H2S adsorbed on β-Si3N4(0001) with 6.0 Si-H and 6.0 NH per nm² (coverage 0.67 per nm², intact) was studied in HSE06-D3//r²SCAN+rVV10 (remark: not checked against measurements), where its energy of adsorption, negative when adsorption is favorable equals -0.33 eV.

Within ωB97M-V//r²SCAN+rVV10, the reaction O-[C4H12NSi]* + HfCp2Me2 → O-Hf(C5H5)2Me* + [C4H12NSi]Me (HfCp2Me2 = bis(cyclopentadienyl)dimethylhafnium) at a full inhibitor layer of bis(dimethylamino)dimethylsilane (bound by SiMe2(NMe2)2 + H* → SiC4H12N* + C2H7N; 1.7 per nm²), less one molecule per cell, on amorphous HfO2 with 6.7 OH/nm² (1.19 nm² supercell) (remark: not checked against measurements; one patch of a glass that a learned potential made; other bonds change too) is found to have a ΔE, separated reactants → adsorbed products of -1.03 eV and an energy of the separated products relative to the separated reactants of -0.20 eV.

HfI4 adsorbed on amorphous SiO2 with 4.1 Si-CH3 per nm² (coverage 0.69 per nm², intact) was studied in HSE06-D3//r²SCAN+rVV10 (remark: not checked against measurements; one small patch, and a learned potential made the glass; at best metastable, as a reacted form is lower in r2SCAN+rVV10), where its energy of adsorption, negative when adsorption is favorable equals -1.20 eV.

Within PBEsol ΔSCF on r²SCAN+rVV10 geometries, a C atom (bonded to O and 2 C, and to Ge of the surface) of intact adsorbed acetylacetone (enol) on clean Ge(100)-p(2×2) with buckled dimers (0.78 nm⁻² coverage) (remark: not checked against measurements) is found to have a C 1s binding energy shift vs. gas-phase acetylacetone (reference C bonded to O and 2 C, bond lengths to non-H atoms 1.31, 1.38 and 1.49 Å) of -2.49 eV.

The reaction H2S(g) → S(surface) + H2(g) on molybdenum (100) surface, bare before adsorption, with 7.6 × 10¹⁴ S atoms/cm² adsorbed (0.79 nm² surface cell) was studied in RPBE//r²SCAN+rVV10 (remark: r2SCAN+rVV10 missed its lab check; r2SCAN+rVV10's magnetism here may be an artefact), where its ΔEr averaged over coverage from 0 to this value equals -2.39 eV.

solid Zn4(C4H10NO)3(OMe)(Me)4 (C4H10NO has SMILES CCN([O-])CC) (molecular crystal, space group R3, 1 formula unit per primitive cell) was studied in rev-vdW-DF2, where its ⟨Zn–O⟩ equals 2.083 Å, its ⟨Zn–C⟩ equals 1.968 Å, its ⟨Zn–N⟩ equals 2.117 Å, its minimum intermolecular C–H distance equals 2.82 Å, its shortest H···H contact between neighboring molecules equals 2.39 Å and its shortest C···C contact between neighboring molecules equals 3.59 Å.

An O atom (bonded to 1 In, 1 Ga and 2 Zn at 1.86 to 2.31 Å) in underdense amorphous InGaZnO4 of density 4.75 g/cm³ (quenched structure 5, no defects) was studied in HSE06 on r²SCAN geometries (remark: such values missed their lab check; a learned potential made the glass), where its ¹⁷O quadrupolar coupling constant C_Q equals 3.58 MHz.

the product complex of the gas-phase protolysis Rh(acac)3 + HCl → Rh(acac)2Cl + Hacac (singlet; Hacac: acetylacetone (enol), acac: acetylacetonate) was studied in ωB97X-D3(BJ), where its H–O separation for the bond created by the reaction equals 0.99 Å and its bond order (Mayer) of the H–O bond formed on going from reactants to products equals 0.90.

The reaction iPrOH → OiPr* + H* (by O-H scission; iPrOH = isopropanol) on clean Ru(0001) (1.01 nm² supercell) was studied in r²SCAN+rVV10, where its Bader atomic charge of the O atom taking part in the reaction, at the transition state equals -1.03 e and its Bader atomic charge of the H atom taking part in the reaction, at the transition state equals 0.10 e.

Within scalar-relativistic r²SCAN, the In + Sn system (two neutral atoms in free space) (lowest state found, V(r)/(Z_1Z_2e²/4πε_0r)) (remark: not checked against measurements) is found to have an interatomic screening function at 0.8 Å separation of 0.0156, an interatomic screening function at 0.9 Å separation of 0.0112, an interatomic screening function at 1 Å separation of 0.00802, an interatomic screening function at 1.1 Å separation of 0.00567, an interatomic screening function at 1.2 Å separation of 0.00397 and an interatomic screening function at 1.3 Å separation of 0.00276.

initially clean anatase TiO2(101) after substitution of 2.6 O atoms per nm², each by 2 Br (1.16 nm² surface cell) was studied in HSE06//r²SCAN+rVV10, where its highest occupied state of the slab's upper half relative to the vacuum level equals -7.72 eV and its LUMO level of the upper half of the slab relative to vacuum equals -5.49 eV.

Within r²SCAN+SOC, GaTa4Se8 in F-43m (r2SCAN structure) is found to have a specific Sharvin conductance, (001) plane of 0.123 ×10¹⁵ S/m², a specific Sharvin conductance, (110) plane of 0.126 ×10¹⁵ S/m² and a specific Sharvin conductance, (111) plane of 0.124 ×10¹⁵ S/m².